First-principles data

short-circuited Hf(0001)/Pca2_1-Hf0.5Zr0.5O2(001)/Hf(0001) heterostructure, 8 cation planes thick, ordered alloy, hcp Hf strained to fit the film, abrupt single-domain model, polarization counted from cubic fluorite, polarized from bottom to top, with one O moved from the film's outermost layer into the electrode at the top interface, one per 79 Å², neutral cell by r2SCAN+rVV10 (remark: not checked against measurements; the electrode is strained by up to 5.1%) -> minimum vacancy–zirconium separation after structural relaxation 1.96 Å, minimum vacancy–oxygen separation after structural relaxation 2.24 Å, minimum vacancy–hafnium separation after structural relaxation 2.07 Å, relaxed nearest-neighbour distance from the displaced O to Hf 2.19 Å
Pca2_1 Hf0.5Zr0.5O2(111) ferroelectric capacitor with Pt(111) electrodes under short-circuit boundary conditions, 6 cation planes thick, ordered alloy, fcc Pt strained to fit the film, abrupt single-domain model, polarization counted from cubic fluorite, polarized from bottom to top, with one O vacancy just under cation plane 3 from the bottom (by its place in the cubic fluorite), on a site that is fourfold in the bulk, one per 45 Å², neutral cell by r2SCAN+rVV10 (remark: not checked against measurements; an electrode reconstructed) -> minimum vacancy–zirconium separation after structural relaxation 2.32 Å, minimum vacancy–oxygen separation after structural relaxation 2.05 Å, minimum vacancy–hafnium separation after structural relaxation 2.16 Å